First-principles data

Calculations on Ca substituting for Y next to interstitial H ($\mathrm{Ca_{Y}}$–$\mathrm{H_{i}}$) in C-type Y$_{2}$O$_{3}$ (q = -1, S = 1/2, 6-fold coordinated Y site with a mean O–Y distance of 2.28 Å, approximate C1 symmetry) with PBEsol on HSE06 geometries (remark: this charge is never the stable one) yield a spin population summed over all Ca atoms of 0.01 electrons, a spin population summed over all H atoms of 0.50 electrons, a spin population summed over all O atoms of 0.47 electrons and a spin population summed over all Y atoms of 0.02 electrons.
Calculations on Ca substituting for Ga next to N substituting for O ($\mathrm{Ca_{Ga}}$–$\mathrm{N_{O}}$) in monoclinic Ga$_{2}$O$_{3}$ (charge state +3, S = 1/2, at the O site coordinated by 3 Ga (mean bond length 1.91 Å) and the Ga site coordinated by 6 O (mean bond length 2.00 Å), approximately C1 symmetry) with HSE06 hybrid DFT yield a spin population summed over all Ca atoms of 0.00 electrons, a spin population summed over all Ga atoms of 0.03 electrons, a spin population summed over all N atoms of 0.64 electrons and a spin population summed over all O atoms of 0.32 electrons.
With PBEsol on HSE06 geometries, we obtain for Ca substituting for Zr next to Ta substituting for Zr ($\mathrm{Ca_{Zr}}$–$\mathrm{Ta_{Zr}}$) in monoclinic ZrO$_{2}$ (P2$_{1}$/c) (spin-1/2 center with charge 0 and roughly C1 symmetry) (remark: this charge is never the stable one) a spin population summed over all Ca atoms of 0.00 electrons, a spin population summed over all O atoms of 1.04 electrons, a spin population summed over all Ta atoms of 0.00 electrons and a spin population summed over all Zr atoms of -0.04 electrons.
With DD-PBE0 on HSE06 geometries, we obtain for Ca substituting for Ga next to interstitial Li ($\mathrm{Ca_{Ga}}$–$\mathrm{Li_{i}}$) in wurtzite GaN (spin-1/2 center with charge +1, near-Cs symmetry) a spin population summed over all Ca atoms of 0.04 electrons, a spin population summed over all Ga atoms of -0.02 electrons, a spin population summed over all Li atoms of 0.00 electrons and a spin population summed over all N atoms of 0.97 electrons.